Calculated properties

Within r²SCAN, the rubidium barium niobium oxide RbBa2Nb3O10 [No. 8] is found to have an E_form of -3.0 eV per atom.